PbSb2Te4 (R-3m) (temperature: 900, bands: hse06, doping: 20) was studied in Boltzmann transport with scattering in proportion to the density of states (r²SCAN's bands fitted to HSE06's, with spin-orbit coupling), where its n-type Seebeck coefficient S (n = 10²⁰ cm⁻³, T = 900 K, scattering rate ∝ DOS) equals -17 μV K⁻¹ and its thermopower at p = 10²⁰ cm⁻³ and T = 900 K with a scattering rate proportional to the density of states equals 14 μV K⁻¹.
Within Boltzmann transport with scattering in proportion to the density of states (r²SCAN's bands fitted to HSE06's, with spin-orbit coupling), Ga4SnSb2Te (I-42m) (temperature: 900, bands: hse06, doping: 20) is found to have an n-type Seebeck coefficient S (n = 10²⁰ cm⁻³, T = 900 K, scattering rate ∝ DOS) of -16 μV K⁻¹ and a thermopower at p = 10²⁰ cm⁻³ and T = 900 K with a scattering rate proportional to the density of states of 116 μV K⁻¹.